- Fe5Ni6Ga in C2/m: GGA-PBEsol calculated band gap 0.0 eV
- (100)-oriented tetragonal Rh$_{2}$ScSi$_{2}$ surface in No. 139, film 5.9 angstroms in thickness: DFT-LDA density of states within about 0.2 eV of the Fermi energy 0.516 states/eV per atom